Simulation summary

[DFT-LDA] zinc blende Zn0.67Mg0.33O with uncompensated vacancies on 6.25% of the O sites, stress-free, one quasi-random Zn32Mg16O45 cell (remark: not checked against measurements): relative energy with respect to the wurtzite phase = 24.6 meV per formula unit
[HSE06 on r²SCAN+rVV10 geometries] AlN with dual cation substitution by Mg (4.17%) and V (2.08%) in the layered-hexagonal (h-BN-type) phase, layers held planar, stress-free, one quasi-random Al45Mg2VN48 cell (remark: not checked against measurements): relative energy with respect to the wurtzite phase = 185.9 meV per formula unit
[r²SCAN+rVV10] indium-doped GaN, hexagonal BN-like polymorph with planarity enforced, 50% cation-site doping, stress-free, one quasi-random Ga24In24N48 cell (remark: not checked against measurements): relative energy with respect to the wurtzite phase = 372.0 meV per formula unit
[DFT-LDA] (Zn, Zr)-codoped AlN in the rocksalt structure (4.17% and 4.17% of cation sites, respectively), stress-free, one quasi-random Al44Zn2Zr2N48 cell (remark: the same calculation in r2SCAN+rVV10 missed its lab check): relative energy with respect to the wurtzite phase = 211.1 meV per formula unit
[DFT-LDA] scandium-doped GaN, hexagonal BN-like polymorph with planarity enforced, 4.17% cation-site doping, stress-free, one quasi-random Ga46Sc2N48 cell (remark: not checked against measurements): relative energy with respect to the wurtzite phase = 445.0 meV per formula unit
[HSE06 on r²SCAN+rVV10 geometries] zincblende Al0.83Sc0.17N containing compensating cation vacancies (2.08% of cation sites) and nitrogen vacancies (2.08% of nitrogen sites), stress-free, one quasi-random Al39Sc8N47 cell (remark: not checked against measurements): relative energy with respect to the wurtzite phase = 95.7 meV per formula unit
[r2SCAN meta-GGA] zinc blende AlN with Sc on 41.7% of the cation sites, stress-free, one quasi-random Al28Sc20N48 cell (remark: not checked against measurements): relative energy with respect to the wurtzite phase = 113.3 meV per formula unit
[HSE06 on r²SCAN+rVV10 geometries] zinc blende Al0.67Sc0.33N with Gd on 12.5% of the cation sites, stress-free, one quasi-random Al26Sc16Gd6N48 cell (remark: not checked against measurements): relative energy with respect to the wurtzite phase = 144.5 meV per formula unit
[r²SCAN+rVV10] cubic rocksalt (B1) ZnO with 66.7% magnesium substitution on the cation sublattice, stress-free, one quasi-random Mg32Zn16O48 cell (remark: this method missed its lab check): relative energy with respect to the wurtzite phase = -124.1 meV per formula unit
[r²SCAN+rVV10] layered hexagonal (held flat) AlN with Mg on 16.7% of the cation sites and Hf on 16.7% of the cation sites, stress-free, one quasi-random Al32Mg8Hf8N48 cell (remark: not checked against measurements): relative energy with respect to the wurtzite phase = 91.7 meV per formula unit
[r²SCAN+rVV10] layered hexagonal (held flat) GaN with Sc on 16.7% of the cation sites, stress-free, one quasi-random Ga40Sc8N48 cell (remark: not checked against measurements): relative energy with respect to the wurtzite phase = 335.9 meV per formula unit
[HSE06 on r²SCAN+rVV10 geometries] sphalerite-type Al0.67Sc0.33N with Lu occupying 2.08% of the cation sublattice, stress-free, one quasi-random Al31Sc16LuN48 cell (remark: not checked against measurements): relative energy with respect to the wurtzite phase = 113.7 meV per formula unit